## P63/mmc Ti3Al(0001) on P41212 SiO2(101)
r2SCAN+rVV10 with HSE06 band edges results
remark: this method failed a lab check: a barrier's change between two metals on one substrate
n-type barrier height: 2.10 eV
p-type barrier height: 5.46 eV